| Crystal | Symmetry | Case | Theory | Remark | Highest phonon wavenumber at q = 0 (without LO–TO splitting) [1/cm] |
|---|---|---|---|---|---|
| SnNiTe$_{2}$ | R-3m | - | MACE-MPA-0 (machine-learned potential) | without LO-TO splitting | 139 |
| Ta$_{4}$N$_{3}$ | I4/mmm | - | PBEsol | without LO-TO splitting | 652 |
| WC-type ZrTe | - | -1.5% axial strain in the [11-20] direction | WC | without LO-TO splitting | 204 |
| Al$_{4}$Mo$_{3}$Nb | Pm | - | HSE06 | without LO-TO splitting | 376 |